First-principles data

Crystal, Space group, System, Method, Remark, Result
HF* → F* + H* step on Si-terminated Mo3Si(110) carrying a preadsorbed fluorine density of 17.7 per nm², -, cell cross-section 1.35 nm^2, harmonic transition-state theory on optB88-vdW//rev-vdW-DF2, "the same calculation in rev-vdW-DF2 missed its lab check on clean surfaces' barriers; the surface itself rearranges; the barrier may be too high, as the path starts above the reactants' lowest state; the layer rearranges into a higher form than its reference, and a lower one may exist", log10 k_f(200 °C) in s⁻¹ -9.2; log10 k_f(300 °C) in s⁻¹ -5.7; log10 k_f(400 °C) in s⁻¹ -3.3
gas-phase ligand exchange Rh(Me-amd)(CO)2 + Al(CH3)3 → Rh(CH3)(CO)2 + Al(Me-amd)(CH3)2, -, "Me-amd: N,N'-dimethylacetamidinate", transition-state theory with Eckart tunneling on PBE0-D3(BJ)//ωB97X-D3(BJ), "not checked against measurements; one step's saddle wasn't found in DFT; overstated, as the saddle lies below the reactants; the pair may be trapped as a complex", log₁₀ of the second-order rate constant (cm³ molecule⁻¹ s⁻¹) in the infinite-pressure limit at 100 °C -10.1; log₁₀ of the second-order rate constant (cm³ molecule⁻¹ s⁻¹) in the infinite-pressure limit at 200 °C -11.2; log₁₀ of the second-order rate constant (cm³ molecule⁻¹ s⁻¹) in the infinite-pressure limit at 300 °C -11.9; log₁₀ of the second-order rate constant (cm³ molecule⁻¹ s⁻¹) in the infinite-pressure limit at 400 °C -12.4
antipolar orthorhombic (Pbca) ZrO2 with La on 6.25% of the cation sites and compensating vacancies on 1.56% of the O sites, -, "clamped to the polar phase's (001) plane at +1% biaxial strain, in its own lowest orientation, one quasi-random Zr30La2O63 cell", r2SCAN+rVV10, -, average QTAIM atomic charge of La 2.14 e; average QTAIM atomic charge of Zr 2.68 e; average QTAIM atomic charge of O -1.35 e
wurtzite aluminum nitride, P63mc, "Si_Al-Zr_Al associate, charge 0, spin 1, about C1 symmetry, nucleus: Al with 4 N at 1.87 to 1.92 Å, 2.88 Å from the atom with the most spin", r2SCAN on HSE06 geometries, the isotropic part lacks core polarization, a_iso(²⁷Al) 7.96 MHz; b(²⁷Al) = (A_∥ − A_iso)/2 0.56 MHz
SiO2/strained-Si0.5Ge0.5(001) (in-plane lattice constant of Si), -, Si atom (bonded to 3 O at 1.63 to 1.65 Å and 1 Si at 2.41 Å; 1.5 Å from the defect's centre; 1.3 Å into the amorphous SiO2 from the interface) at an O vacancy (charge 0; 2.7 Å into the amorphous SiO2 from the interface) in a stack, HSE06 ΔSCF, atoms' shifts narrowly missed their lab check; one small model of the interface; the alloy is an ordered stand-in; the frozen core made Si's shifts 12% too large in test molecules; includes this model's interface dipole, Si 2p core-level shift relative to the mean binding energy inside defect-free Si0.5Ge0.5 3.12 eV
reaction RuCl2(CO)3(g) + Al(CH3)3(g) → RuAl(s) + 1/2 C2H6(g) + 2 CH3Cl(g) + 3 CO(g), -, -, optB88-vdW//rev-vdW-DF2, "this method missed its lab check, putting depositions too far uphill", "E_elec(products) − E_elec(reactants) 1.17 eV; Δ_rG at 200 °C, p_i = 1 bar for every gas -0.86 eV; Δ_rG at 300 °C, p_i = 1 bar for every gas -1.26 eV; Δ_rG at 400 °C, p_i = 1 bar for every gas -1.65 eV"
α-tellurium dioxide, P41212, Pd_i, DD-RSH-CAM, a lower state may be missing; less sure for a partly filled d or f shell; the host's gap may be too wide; this method missed its lab check, E(4+/2+) - E_VBM 0.35 eV; E_CBM - E(4+/2+) 4.62 eV; E(2+/+) - E_VBM 2.06 eV; E_CBM - E(2+/+) 2.91 eV; E(+/0) - E_VBM 2.86 eV; E_CBM - E(+/0) 2.11 eV
wurtzite gallium nitride, -, "F_i-H_i associate, total spin moment of 0 μB in the +2 charge state and 1 μB in the +1 charge state", HISS, "the same atoms are lower as another defect; a lower electronic state was found; it has rearranged away from the named sites; one vibration describes it poorly; the carrier changes its orbital on the way; such barriers missed their lab check, and real ones can be far lower", "E_b,p (classical, CC diagram, q = +1 before capture) 0.68 eV"